First-principles data

magnesium orthotellurate in R-3, No. 148
functional: r2SCAN
crystal density: 4.47 g cm⁻³
formation energy with respect to competing phases: -49 meV/atom
cohesive energy of the solid: 4.78 eV/atom
experimental value: density 4.45 g/cm³ (single crystal, X-ray density, X-ray diffraction)

MnSn4 in Im-3m, No. 229
functional: r2SCAN
crystal density: 6.79 g cm⁻³
formation energy with respect to competing phases: 106 meV/atom
cohesive energy of the solid: 3.17 eV/atom
DOS(E_F): 0.41 per eV per atom

chalcopyrite zinc silicon diarsenide in I-42d, No. 122
functional: r2SCAN+rVV10
calculated minimum direct band gap: 1.36 eV
experimental value: smallest direct gap 2.12 eV (chalcopyrite, 300 K, A transition, pseudodirect material)

ordered Hf0.5Zr0.5Al3 in P4/mmm, No. 123
functional: PBEsol
G-modulus: 89 GPa
tensile modulus: 209 GPa

CoO6Sc3 in R-3, No. 148, temperature: 300
functional: Boltzmann equation in the hybrid HSE06
average lattice thermal conductivity at 300 K from the Boltzmann transport equation (HSE06): 20.69 W m-1 K-1
HSE06 Boltzmann-transport lattice thermal conductivity κ_l along the poorest-conducting direction at 300 K: 19.09 W m-1 K-1
max-to-min anisotropy ratio of the phonon thermal conductivity at 300 K from HSE06 BTE calculations: 1.13
mode-averaged relative phonon linewidth ⟨Γ/ω⟩ (HSE06 + BTE, 300 K): 0.86 %
HSE06 BTE fraction of phonon thermal conductivity arising from intermode tunneling at 300 K: 3.08 %

Cs2InO4P in P213, No. 198
functional: HSE06
calculated minimum direct band gap: 4.03 eV
calculated E_gap with SO coupling: 4.01 eV
crystal density: 4.47 g cm⁻³
formation energy with respect to competing phases: 105 meV/atom

Cr2GaTe4 in Fd-3m, No. 227, (1 1 1)-oriented surface
functional: r2SCAN
surface formation energy: 0.38 J/m^2

SiTe2O8 in C2
functional: HSE06
net magnetization: 0.00 μ_B/atom